Simulation summary

Calculations on potassium sodium gold hydride (K2Na3Au5H15) in I4/mmm, #139 with r2SCAN with independent particles and HSE06's gap yield a theoretical maximum solar cell efficiency for a film 50 nm thick of 24.8 %.